{"compound": "monoclinic Ti2ZrMoSi4", "space_group": "#6", "method": "DFT (PBEsol)", "remark": "doubtful: it includes the strain energy of another functional's geometry", "formation energy [eV atom⁻¹]": -0.72}
{"compound": "tetragonal Ge5HfN8", "space_group": "#82", "method": "rev-vdW-DF2", "formation energy [eV atom⁻¹]": -0.30}
{"compound": "monoclinic Sn3Ge4Te7", "space_group": "#12", "method": "revTPSS", "remark": "doubtful: it includes the strain energy of another functional's geometry", "formation energy [eV atom⁻¹]": -0.19}
{"compound": "orthorhombic bismuth oxyfluoride", "space_group": "#57", "method": "DFT (PBEsol)", "formation energy [eV atom⁻¹]": -1.88}
{"compound": "trigonal magnesium silicon nitride", "space_group": "#156", "method": "RPBE", "formation energy [eV atom⁻¹]": -0.76}
{"compound": "SnHgSeTe", "space_group": "Pm", "method": "PET-OMat-S (machine-learned potential)", "formation energy [eV atom⁻¹]": -0.21}
{"compound": "Co2NiSi6", "space_group": "P-3m1", "method": "DFT (PBE)", "remark": "doubtful: it includes the strain energy of another functional's geometry", "formation energy [eV atom⁻¹]": -0.41}
{"compound": "monoclinic Ag5CuSn2", "space_group": "#6", "method": "MACE-MPA-0 (machine-learned potential)", "formation energy [eV atom⁻¹]": 0.02}
{"compound": "trigonal MgCd3Zn2O6", "space_group": "#156", "method": "DFT (r2SCAN)", "formation energy [eV atom⁻¹]": -1.56}
{"compound": "monoclinic CdZn2STe2", "space_group": "#8", "method": "MACE-MPA-0 (machine-learned potential)", "formation energy [eV atom⁻¹]": -0.54}
{"compound": "indium monotelluride", "system": "sheet", "method": "DFT (PBE)", "formation energy [eV atom⁻¹]": -0.34}
{"compound": "orthorhombic ZrTiH2", "space_group": "#25", "method": "PET-OMat-S (machine-learned potential)", "formation energy [eV atom⁻¹]": -0.39}
{"compound": "ScInO3", "space_group": "C2/m", "method": "DFT (PBE)", "remark": "doubtful: it includes the strain energy of another functional's geometry", "formation energy [eV atom⁻¹]": -2.45}
{"compound": "tetragonal AgScSe2", "space_group": "#123", "method": "DFT (PBE)", "formation energy [eV atom⁻¹]": -0.94}
{"compound": "monoclinic potassium indium diphosphate", "space_group": "#5", "method": "DFT (PBE)", "remark": "doubtful: it includes the strain energy of another functional's geometry", "formation energy [eV atom⁻¹]": -2.06}
{"compound": "tetragonal MnFePtNi9", "space_group": "#99", "method": "DFT (r2SCAN)", "remark": "doubtful: it includes the strain energy of another functional's geometry", "formation energy [eV atom⁻¹]": -0.13}
{"compound": "TiWO5", "space_group": "Amm2", "method": "r2SCAN+rVV10", "remark": "doubtful: it includes the strain energy of another functional's geometry", "formation energy [eV atom⁻¹]": -2.67}
{"compound": "tetragonal Na4IrO4", "space_group": "#87", "method": "DFT (PBE)", "formation energy [eV atom⁻¹]": -1.28}
{"compound": "monoclinic La2GeSiO7", "space_group": "#8", "method": "SevenNet-0 (machine-learned potential)", "formation energy [eV atom⁻¹]": -2.92}
{"compound": "hexagonal BaSr3V2O9", "space_group": "#194", "method": "PBE+U", "formation energy [eV atom⁻¹]": -2.91}
{"compound": "monoclinic Ag3In3SnSb", "space_group": "#6", "method": "revPBE", "remark": "doubtful: it includes the strain energy of another functional's geometry", "formation energy [eV atom⁻¹]": 0.05}
{"compound": "Cs2Cu2Cl3Br3", "space_group": "Cm", "method": "SevenNet-0+D3(BJ) (machine-learned potential)", "formation energy [eV atom⁻¹]": -1.20}
{"compound": "rhombohedral WTeO6", "space_group": "#148", "method": "DFT (PBEsol)", "formation energy [eV atom⁻¹]": -1.55}
{"compound": "tetragonal TiMoN2", "space_group": "#123", "method": "LAK", "remark": "doubtful: it includes the strain energy of another functional's geometry", "formation energy [eV atom⁻¹]": -0.91}